Calculated properties

[r²SCAN+rVV10] MnZr6I12 [R-3]: calculated lowest direct bandgap = 0.24 eV, calculated band gap in the presence of spin-orbit coupling = 0.19 eV
[r²SCAN+U] ZnNiP4O12 [C2/c], at 300 K: percentage share of four-phonon interactions in the scattering of heat-conducting phonons = 12, percentage contribution of tunneling to thermal conductivity = 17
[r²SCAN with HSE06 band edges] dimagnesium silicate [P3̄m1], Sm substitutional on Mg, under growth conditions most conducive to the defect, on the 1a site at (0, 0, 0) (remark: further charges may be stable): defect formation energy E^f for a mid-gap Fermi level = -1.04 eV
[r2SCAN] K2IrO4 [C2/m], 193Ir Mössbauer spectrum: quadrupole splitting ΔEQ of Ir = 3.69 mm/s, EFG tensor eigenvalue Vzz for Ir = 23.8 ×10²¹ V/m², electric field gradient asymmetry η at the iridium nucleus = 0.18
[HSE06 with spin–orbit coupling] Sr₃SbN [P6₃/mmc]: undoped conductivity σ along lattice vector a divided by scattering time τ at 900 K = 0.00041 ×10¹⁸ per Ω m s, intrinsic σ/τ along c at 900 K = 0.0011 ×10¹⁸ per Ω m s
[r2SCAN] Y-Ni-Ir compound Y₂NiIr [Amm2]: magnitude of e²qQ/h at the Ir site = 295 MHz, highest ν_NQR(Ir) = 154 MHz
[r²SCAN+rVV10] Ba-Rh-Zn compound Ba₂RhZn [P6₃/mmc]: net magnetization = 0.00 μ_B/atom
[r2SCAN] Na₂KBO₃ [Pmmn], evaluated at temperature T = 300 K: percentage share of four-phonon interactions in the scattering of heat-conducting phonons = 17, percentage contribution of tunneling to thermal conductivity = 15
[r²SCAN+rVV10] Rb₂CePuSe₄ (rubidium cerium plutonium selenide) [P2/m]: energy offset ΔE to the next same-spin valence band = 0.45 eV, absolute VBM↑–VBM↓ separation = 1.62 eV
[r2SCAN] Mg7IrPt2 [P3m1]: EFG tensor eigenvalue Vzz for Ir = 1.59 ×10²¹ V/m², electric field gradient asymmetry η at the iridium nucleus = 0.00, magnitude of e²qQ/h at the Ir site = 31.5 MHz, highest ν_NQR(Ir) = 15.7 MHz
[r²SCAN with spin–orbit coupling] Ru-Pd-Pt compound RuPd₁₂Pt₃ [P4/mmm]: magnetocrystalline anisotropy K = -0.75 MJ/m³, magnetocrystalline anisotropy energy = -1.1 meV per magnetic atom
[HSE06 with spin–orbit coupling] Ba3(BO3)As [P63/mmc], holes: maximum S²σ/τ at 900 K = 49 ×10¹⁰ W/(m K² s)
[r2SCAN] TaMnP (tantalum manganese phosphide) [Pnma]: energy difference E_non-AM − EAM between the most stable non-altermagnetic and altermagnetic orders = 37 meV per magnetic atom
[r²SCAN with spin–orbit coupling] Y-Fe-Ir compound Y₂FeIr₂ [Immm]: magnetocrystalline anisotropy K = 4.44 MJ/m³, magnetocrystalline anisotropy energy = 2.7 meV per magnetic atom
[r2SCAN] La-Pt-Ga compound La₃Pt₂Ga₄ [C2/m]: EFG tensor eigenvalue Vzz for Pt = -16.3 ×10²¹ V/m², electric field gradient asymmetry η at the platinum nucleus = 0.95
[r²SCAN+rVV10] Ca3Cu2 [Cmc21]: number of interstitial electrons per formula unit = 0.21
[r²SCAN with HSE06 band edges] Ca₃HfZr₂N₆ (calcium hafnium zirconium nitride) [C2/m], antisite Hf on the Zr sublattice, in the growth limit that most favours this defect: E_f(q = 0, EF = E_VBM) = 0.00 eV
[r²SCAN with spin–orbit coupling] Sc-Hf-Fe-Bi compound Sc₃Hf₃FeBi₂ [P6̄2m]: orbital magnetic moment of iron with spins along c = 0.013 μ_B, orbital magnetic moment of bismuth with spins along c = 0.002 μ_B, orbital moment per Sc atom (M ∥ a) = 0.003 μ_B, orbital moment per Fe atom (M ∥ a) = 0.045 μ_B, orbital moment per Bi atom (M ∥ a) = 0.004 μ_B
[HSE06] O₆₆.₆₇Zr₃₃.₃₃ glass, Fe interstitial (remark: this method failed its lab check; a learned potential made the glass): site-to-site spread (1σ) of the (+4/+3) transition level above the valence band maximum = 0.29 eV
[r²SCAN with HSE06 band edges] Sr₂VN₃ (strontium vanadium nitride) [C2/c], Si substitutional on vanadium, in the growth limit that most favours this defect: E_f(q = 0, EF = E_VBM) = 0.88 eV
[r²SCAN with HSE06 band edges] B-Nb2O5 [C2/c], Ti on Nb's site, in the growth that favours it most: defect formation energy E^f for a mid-gap Fermi level = 0.92 eV
[G0W0 and the Bethe-Salpeter equation, for the lowest exciton, which may be dark or indirect] Sr3Cu2Sc2O5S2 [I4/mmm], on the r2SCAN structure: calculated optical gap = 3.03 eV; vs expt.: optical gap = 3.1 eV (polycrystal, direct, bulk sample)
[r2SCAN] Ba-Rh-Pt compound Ba₄RhPt [P2₁/c]: E_coh per atom = 3.66 eV/atom, electronic DOS g(EF) = 0.59 per eV per atom, bare electronic specific heat coefficient γ = 8.40 mJ/(mol K²), density = 5.55 g/cc
[r²SCAN with HSE06 band edges] In₆TeO₁₂ [R3̄], interstitial O: (2-/0) CTL below the CBM = 0.19 eV
[r²SCAN+U shifted to the HSE06 gap] LuFe₂O₄ (lutetium iron oxide) [Pm]: 589 nm absorption coefficient due to k-conserving transitions = 12 per μm
[r²SCAN with spin–orbit coupling] Ge3As2Te6 [R3m], electrons (remark: The undoped crystal's own electrons and holes change the coefficient by 10 μV/K or more up to 10²⁰ per cm³ at 300 K, up to 10²⁰ at 600 K and up to 10²¹ at 900 K, and the second set's often at heavier doping and lower temperature too. Those values, of which some even have their sign reversed, hang on the overlap, and on giving electrons and holes the same relaxation time. r2SCAN can close a real gap. HSE06 gives these bands no gap): maximum S²σ/τ at 300 K = 7.3 ×10¹⁰ W/(m K² s), maximum S²σ/τ at 600 K = 11 ×10¹⁰ W/(m K² s), maximum S²σ/τ at 900 K = 15 ×10¹⁰ W/(m K² s)
[r2SCAN] Pt-Au-In compound PtAu₂In₆ [Immm], 197Au Mössbauer spectroscopy: quadrupole splitting ΔEQ of Au = -0.05 mm/s
[HSE06] CdPa4O10 [I4/m]: max. abs. magnetic moment per Pa atom (within atomic spheres) = 0.59 μ_B
[r²SCAN with HSE06 band edges] defect chalcopyrite HgAl2Se4 [I-4], Mn on Al's site, site 2c at 0 0.5 0.25, in the growth that favours it most (remark: further charges may be stable): defect formation energy E^f for a mid-gap Fermi level = 0.68 eV
[r²SCAN+rVV10] NaAg₂VF₈ (sodium silver vanadium fluoride) [Pm]: ΔHf = -2.38 eV/atom
[r²SCAN with spin–orbit coupling] Sr-Ni-Ir compound SrNi₂Ir [R3̄m]: orbital magnetic moment of nickel with spins along c = 0.013 μ_B, orbital magnetic moment of iridium with spins along c = 0.032 μ_B, orbital moment per Ir atom (M ∥ a) = 0.187 μ_B
[r2SCAN] LaMnIrGe2 [I-4m2], 193Ir Mössbauer spectrum: quadrupole splitting ΔEQ of Ir = 0.11 mm/s, EFG tensor eigenvalue Vzz for Ir = 0.69 ×10²¹ V/m², electric field gradient asymmetry η at the iridium nucleus = 0.12